HSE run on silicon disulfide (SiS2) (I-42d, #122) finished: energy of formation = -0.74 eV per atom [expt.: SiS2 (Ibam): formation enthalpy -250.6 kJ/mol (298 K)]
r²SCAN run on Ti4GeB4N (R3m) finished: calculated band gap = 0.00 eV
HSE06+D3 run on AuS3O9F3 (P2_1/c, #14) finished: calculated least direct gap = 3.37 eV, density = 3.48 g/cm³, energy above competing phases = 0 meV/atom
strained cells' levels (r²SCAN, without spin-orbit coupling) run on BiSbTe3 (R3m, #160), temperature: 600, bands: hse06, carriers: holes, doping: 19 finished: holes' deformation potential = 4.6 eV
HSE run on Ba2NbSbO6 (R3, #146) finished: calculated band gap = 3.27 eV
a symmetry test for piezoelectricity run on rock-salt aluminum nitride finished: largest coupling of a longitudinal thickness vibration = 0.0 %, largest longitudinal piezoelectric strain coefficient = 0.0 pC/N, size of the longitudinal piezoelectric coefficient d along c = 0.0 pC/N, largest longitudinal piezoelectric stress coefficient = 0.00 C/m², largest transverse coefficient e31,f of a clamped film = 0.00 C/m², largest longitudinal piezoelectric voltage coefficient = 0.0 mV m/N
r²SCAN+rVV10 run on Ba2Y3Te4F2 (P-3m1) finished: shear modulus = 25 GPa, Young's modulus = 65 GPa
r²SCAN+rVV10 run on Sr3ON4 (I4/mmm) finished: net moment = 0.00 μB per atom